DFT results

Calculations on the band of the Si-O stretch of O bonded to La and Si (the higher in wavenumber of 2 such; one mode per cell) at the reacting site after the step La-O-H* + Hf(NMe2)4 → La-O-Hf(NMe2)3* + HNMe2 (earlier: LaCp3 binds at O-H and loses Cp as CpH, then H2O replaces the grafted group's Cp with OH, releasing CpH (twice)) on α-cristobalite SiO2(101) with 4.9 single silanols per nm² (1.6 nm² cell) with DFT (PBEsol) (remark: not checked against measurements; another conformer than in r2SCAN+rVV10; other bonds also changed, which the equation doesn't show; the product may have lower forms; rough, from few k-points) yield an IR intensity per cell summed over both in-plane directions of 520 km/mol.